DFT results

ZrTiCu [P4/nmm]; MACE-MPA-0 (machine-learned potential); volume 17.5 Å³/atom